Computed values

Sb2S3 (diantimony trisulfide) in No. 14, two-dimensional crystal, 4-layer-thick film | LDA | electron affinity χ: 4.1 eV
NaCN4H3O in No. 51, two-dimensional crystal, 1 monolayer | r²SCAN | electron affinity χ: 1.2 eV
InGaAl3Sb5 (11-20) surface in No. 160, film thickness 6.6 Å | HISS | electron affinity χ: 4.6 eV
Ca2HgBr6 in No. 12, two-dimensional crystal, 2-layer-thick film | r²SCAN+D3(BJ)-ATM | electron affinity χ: 4.8 eV
Fr2MoOCl5 (100) surface in No. 107, film thickness 14.5 Å | HSEsol | electron affinity χ: 4.2 eV
CuInS2 (copper indium disulfide) in No. 160, (11-20) face, film thickness 5.8 Å | HSE06 | electron affinity χ: 4.2 eV; vs measured: CuInS2 (chalcopyrite, I-42d): electron affinity 4.04 eV
Li2SrGeS4 (100) surface in No. 121, film thickness 9.8 Å | GGA-PBEsol | electron affinity χ: 4.1 eV
Ga5N2As2Sb (11-20) surface in No. 160, film thickness 7.4 Å | HSE06 | electron affinity χ: 3.5 eV
Pb2SnSTe2 (11-20) surface in No. 156, film thickness 8.8 Å | HISS | electron affinity χ: 3.5 eV
SrCaSb (100) surface in No. 139, film thickness 9.7 Å | r²SCAN+D3(BJ)+SOC | electron affinity χ: 2.5 eV
CaMgP2Se6 in No. 146, two-dimensional crystal, 3-layer-thick film | HSE06+D3 | electron affinity χ: 3.7 eV
TlHClBr in Cm, (010) surface, 7.5 Å film | GGA-PBEsol | electron affinity χ: 2.8 eV